Calculated properties

## EuHfSi2O7 in C2
r2SCAN results
splitting between the top valence band and the next same-spin band: 0.01 eV

## orthorhombic GdCoH3 in Cmcm
r2SCAN results
splitting between the top valence band and the next same-spin band: 0.50 eV

## monoclinic Cu5Cr2O2(PO4)4 in C2
r²SCAN+U results
splitting between the top valence band and the next same-spin band: 0.01 eV

## rhombohedral Bi2MgMnO6 in R3
r²SCAN+U results
splitting between the top valence band and the next same-spin band: 0.04 eV

## monoclinic CsMn3O6 in C2
r²SCAN+U results
splitting between the top valence band and the next same-spin band: 1.54 eV

## triclinic C8H18MnN16O6 in P-1
r²SCAN+rVV10 results
splitting between the top valence band and the next same-spin band: 0.15 eV
depth of the opposite-spin valence-band top below the VBM: 1.39 eV

## Cr2SeS2 in Immm
r2SCAN results
splitting between the top valence band and the next same-spin band: 0.15 eV

## orthorhombic LaYTi2O6 in Pmc21
r²SCAN+U results
splitting between the top valence band and the next same-spin band: 0.00 eV

## orthorhombic MnFe(PO4)2 in Pmn21
r²SCAN+U results
splitting between the top valence band and the next same-spin band: 0.48 eV

## monoclinic Sr2CoPN in P21/m
r2SCAN results
splitting between the top valence band and the next same-spin band: 0.00 eV

## tetragonal KCoO2 in I-42d
r²SCAN+U results
splitting between the top valence band and the next same-spin band: 0.70 eV

## rhombohedral KLi2CeI6 in R3
r²SCAN+U results
splitting between the top valence band and the next same-spin band: 0.45 eV
depth of the opposite-spin valence-band top below the VBM: 0.45 eV

## Na2UI6 in R-3
r²SCAN+rVV10 results
splitting between the top valence band and the next same-spin band: 0.00 eV

## triclinic C14H28CoN2O16P4 in P-1
r²SCAN+rVV10 results
splitting between the top valence band and the next same-spin band: 0.06 eV
depth of the opposite-spin valence-band top below the VBM: 1.05 eV

## tetragonal SrGdCrO4 in I4mm
r²SCAN+U results
splitting between the top valence band and the next same-spin band: 0.30 eV

## triclinic TiNbO4 in P-1
r²SCAN+U results
splitting between the top valence band and the next same-spin band: 0.03 eV

## cubic Cs2LiCmAt6 in Fm-3m
r²SCAN+rVV10 results
splitting between the top valence band and the next same-spin band: 0.00 eV

## tetragonal K2ReI2Cl4 in I4/mmm
r²SCAN+rVV10 results
splitting between the top valence band and the next same-spin band: 0.11 eV

## monoclinic NiIr2F8 in C2/m
r²SCAN+U results
splitting between the top valence band and the next same-spin band: 0.17 eV

## K2MgNiF6 in P4/mmm
r²SCAN+U results
splitting between the top valence band and the next same-spin band: 0.00 eV

## Mg2MoO4 in P4122
r²SCAN+U results
splitting between the top valence band and the next same-spin band: 0.00 eV

## monoclinic BaUTe6 in P21/c
r²SCAN+rVV10 results
splitting between the top valence band and the next same-spin band: 0.00 eV

## triclinic CsIn2PuBr6 in P1
r²SCAN+rVV10 results
splitting between the top valence band and the next same-spin band: 0.13 eV
depth of the opposite-spin valence-band top below the VBM: 0.59 eV

## triclinic KOsH2Cl8 in P-1
r²SCAN+rVV10 results
splitting between the top valence band and the next same-spin band: 0.06 eV